Computed values

| formula | symmetry | system | functional | remark | result |
|---|---|---|---|---|---|
| B2 rhodium aluminide | - | - | DFT (LDA) | - | density of electronic states g(E) within roughly 0.2 eV on either side of the Fermi level 0.273 states/eV per atom; mean Fermi velocity ⟨v_F⟩ 5.623 10⁵ m/s |
| FeRuCo2Ni2 | Pm | +2% uniaxial strain along [010] | DFT-PBE | - | density of electronic states g(E) within roughly 0.2 eV on either side of the Fermi level 1.377 states/eV per atom; spin polarization near the Fermi level -28.54 %; maximum spin magnetic moment on a single atom 2.395 μ_B; strain energy 3.611 meV per atom; uniaxial tensile stress (negative in compression) 4.815 GPa |
| VRuSi | P31m | - | DFT (LDA) | doubtful: the average over energy may be far from the value at the Fermi level itself, and can even change the other way | density of electronic states g(E) within roughly 0.2 eV on either side of the Fermi level 1.099 states/eV per atom |
| A15 Nb3Ga | - | - | DFT-r2SCAN | - | density of electronic states g(E) within roughly 0.2 eV on either side of the Fermi level 1.418 states/eV per atom |